Calculated properties

triclinic Al2Sn4O11 (P-1, #2)
functional: r2SCAN+D3(BJ)
G_VRH: 70.89 GPa
Young's modulus E in the Hill approximation: 184.8 GPa
VRH Poisson's ratio: 0.303

In2Al3As5 (I-4m2)
functional: DFT-r2SCAN
G_VRH: 37.72 GPa
Young's modulus E in the Hill approximation: 95.64 GPa
C11: 127.5 GPa
C12: 27.69 GPa
C13: 51.65 GPa

NaCuHgGeSSe3 (P1)
functional: SevenNet-0 (machine-learned potential)
G_VRH: 8.90 GPa
Young's modulus E in the Hill approximation: 24.66 GPa
VRH Poisson's ratio: 0.386
vL (polycrystal): 3.088 km s⁻¹
S-wave velocity of the polycrystalline material: 1.330 km s⁻¹
Debye temperature ΘD from the average sound velocity: 151.1 K

Na2CaCl4 (C2/m)
functional: DFT-PBEsol
G_VRH: 7.87 GPa
Young's modulus E in the Hill approximation: 20.91 GPa
VRH Poisson's ratio: 0.328
vL (polycrystal): 3.803 km s⁻¹
S-wave velocity of the polycrystalline material: 1.925 km s⁻¹

triclinic GaAlSTeSe (P1, #1)
functional: PET-OMat-S (machine-learned potential)
G_VRH: 17.62 GPa
Young's modulus E in the Hill approximation: 42.50 GPa
highest Γ-point phonon frequency of the simulation cell: 451.5 cm⁻¹
mixing energy relative to GaAlSSe2 and GaAlSTe2 in the Cc structure: 8.409 meV per atom
VRH Poisson's ratio: 0.206
vL (polycrystal): 3.439 km s⁻¹

tetragonal ordered Cs0.5Rb0.5CaAs0.5Sb0.5 (P4mm, #99)
functional: PET-OMAD-S (machine-learned potential)
G_VRH: 10.55 GPa
Young's modulus E in the Hill approximation: 26.73 GPa
C11: 39.59 GPa
C12: 6.42 GPa
C13: 12.84 GPa
C33: 28.90 GPa

trigonal CaScCu2Sn2 (P-3m1, #164)
functional: MACE-MPA-0 (machine-learned potential)
G_VRH: 34.22 GPa
Young's modulus E in the Hill approximation: 85.49 GPa
C11: 137.9 GPa
C12: 40.10 GPa
C13: 32.48 GPa
C33: 63.65 GPa

Ca3YLu2Rh6 (Cmmm)
functional: PET-OMAD-S (machine-learned potential)
G_VRH: 36.19 GPa
Young's modulus E in the Hill approximation: 95.48 GPa
highest Γ-point phonon frequency of the simulation cell: 236.1 cm⁻¹
mixing energy relative to CaYRh2 and CaLuRh2 in the P4/mmm structure: 2.656 meV per atom
VRH Poisson's ratio: 0.319
vL (polycrystal): 3.975 km s⁻¹

monoclinic ordered SbSI0.75Cl0.25 (Cm, #8)
functional: PET-OMat-S+D3(BJ) (machine-learned potential)
G_VRH: 10.86 GPa
Young's modulus E in the Hill approximation: 28.18 GPa
VRH Poisson's ratio: 0.298

triclinic ordered Al2Se1.5S1.5 (P1, #1)
functional: PET-OMAD-S+D3(BJ) (machine-learned potential)
G_VRH: 26.09 GPa
Young's modulus E in the Hill approximation: 64.47 GPa
highest Γ-point phonon frequency of the simulation cell: 444.1 cm⁻¹
mixing energy relative to Al2Se3 and Al2S3 in the Cc structure: 5.243 meV per atom
VRH Poisson's ratio: 0.235
vL (polycrystal): 4.726 km s⁻¹

monoclinic ordered LiSn0.5Ge0.5Se2 (Cm, #8)
functional: SevenNet-l3i5 (machine-learned potential)
remark: doubtful: the cell is unstable against strain in DFT
G_VRH: 9.48 GPa
Young's modulus E in the Hill approximation: 24.59 GPa
VRH Poisson's ratio: 0.297
vL (polycrystal): 2.813 km s⁻¹
S-wave velocity of the polycrystalline material: 1.510 km s⁻¹
Debye temperature ΘD from the average sound velocity: 169.4 K

Mg2RhAu4 (I4/mmm)
functional: PET-OMat-S (machine-learned potential)
G_VRH: 39.36 GPa
Young's modulus E in the Hill approximation: 105.0 GPa
C11: 170.3 GPa
C12: 69.02 GPa
C13: 84.38 GPa
C33: 131.4 GPa